Simulation summary

crystal	system	method	remark	transition-state energy relative to the separately adsorbed products [eV]
*SiH4 → *SiH3 + *H on Mo(110) predosed with fluorine to 7.1 atoms nm⁻²	simulation cell of 1.12 nm² in the surface plane	RPBE//rev-vdW-DF2	the layer rearranges into a higher form than its reference, and a lower one may exist; an adsorbed state may be short-lived	0.32